Calculated properties

| compound | expt. | method | magnetization M [μB/atom] |
|---|---|---|---|
| hcp Ni | Ni (fcc, Fm-3m): saturation moment per atom = 0.6 μB | rSCAN | 0.7 |